We ran r²SCAN+rVV10 on BaY₂Hf₄Se₁₂ [P-31m, no. 162] and found that its cell volume per atom is 29 Å^3/atom.
We ran r²SCAN on a H interstitial defect in NiAs-type IrSb (remark: in a cell of 12 atoms) and found that its binding energy Eb of one inserted H atom is -0.73 eV and its partial atomic volume of a single added H atom is 6.3 Å3.